Simulation summary

[HSE06] magnesia (Fm-3m), complex of hydrogen at an interstitial site and a scandium substitutional on magnesium, charge +1, spin 1/2, about C3v symmetry, nucleus: Sc with 1 H at 1.93 Å and 6 O at 2.11 to 2.13 Å, part of the defect, 1.93 Å from the atom with the most spin (remark: transition-metal guests' couplings missed their lab check; this charge is never the stable one): principal ⁴⁵Sc hyperfine value (smallest in size) = 4.15 MHz, principal ⁴⁵Sc hyperfine value (middle in size) = -18.7 MHz, principal ⁴⁵Sc hyperfine value (largest in size) = -18.7 MHz, core-polarization part of the isotropic ⁴⁵Sc hyperfine coupling = -9.15 MHz
[HSE06] 4H-SiC (P63mc), Mg on Si's site next to Sc on Si's site, 4H polytype, charge 0, spin 3/2, on the hexagonal site of Si and the quasi-cubic site of Si, about Cs symmetry, nucleus: Sc with 4 C at 2.10 to 2.15 Å, part of the defect, 2.1 Å from the atom with the most spin (remark: transition-metal guests' couplings missed their lab check; the ground state is unsure): principal ⁴⁵Sc hyperfine value (smallest in size) = 3.75 MHz, principal ⁴⁵Sc hyperfine value (middle in size) = 3.99 MHz, principal ⁴⁵Sc hyperfine value (largest in size) = 26.9 MHz, core-polarization part of the isotropic ⁴⁵Sc hyperfine coupling = -3.43 MHz